Computed values

| compound | system | theory | remark | result |
|---|---|---|---|---|
| Ru(cyclo[C(CH2CH2)CHCHCHCHCH])(ads) on ruthenium (10-15) | - | r²SCAN+rVV10//rev-vdW-DF2 | the same calculation in rev-vdW-DF2 missed its lab check | reaction energy of formation from solid ruthenium, gaseous CH4 and gaseous H2 5.96 eV |
| CH3C(CH)OH/Mo(110) | - | optB88-vdW//rev-vdW-DF2 | the same calculation in rev-vdW-DF2 missed its lab check | ΔE_form with CH4, H2O and H2 gases as the energy reference 1.62 eV |
| CH3CH/Rh(111) | - | r²SCAN+rVV10//rev-vdW-DF2 | the same calculation in rev-vdW-DF2 missed its lab check; some starts fell apart, so it may be short-lived; the slab's lower magnetic state isn't used | energy of formation from CH4(g) and H2(g) 1.12 eV |
| interstitial F in amorphous InGaZnO4 of low density (4.75 g/cm³) | at a site where it rests at charge -1 as a fluoride ion, with F bonded to Zn at 2.00 Å, Zn at 2.07 Å, Fermi level at the conduction band minimum, against ½F2 | HSE06 | a learned potential made the glass; not checked against measurements; one site in one model | formation energy in charge state -1 -3.32 eV |
| adsorbed Ir(CH3NC(CH3)NCH2)(CO)2 on the (111) surface of iridium | - | r²SCAN+rVV10//rev-vdW-DF2 | the same calculation in rev-vdW-DF2 missed its lab check | ΔE_form, energy zero set by solid Ir and CH4, NH3, H2O and H2 gases 6.51 eV |